[optPBE-vdW] O8Pb2Zr3 [C2/m], ε_biax = +1.5% in the (010) plane, all other strains zero: calculated band gap = 3.36 eV
[optB88-vdW] HfZrTi2Si8 [Pm], +0.8% biaxial strain in the (100) plane: DOS near EF (about ±0.4 eV) = 0.295 states/eV per atom